First-principles data

We ran DFT (LDA) on Ti2Pt3S4Se6 (space group P3m1) (at 8 GPa) and found that its density of electronic states g(E) within roughly 0.4 eV on either side of the Fermi level is 0.399 states/eV per atom. We ran HSEsol on rhombohedral Sc₄PtNi₂Ga (space group R3̄m, rhombohedral) and found that its calculated Eg is 0.00 eV.